DFT results

formula & space group & system & theory & mean radial displacement of the defect's first coordination shell (positive outward) [Å] & maximum atomic displacement in the host lattice [Å] \\
\hline
Br$_6$Li$_2$MnTl & P-1 & $\mathrm{V_{Br}}^{0}$ (site 3 of 3), supercell size: 30 atoms & r2SCAN & 0.334 & 0.381 \\
In$_2$NP & Pmm2 & $\mathrm{V_{In}}^{0}$ (next to 4 P), supercell size: 24 atoms & r2SCAN & -0.794 & 2.314 \\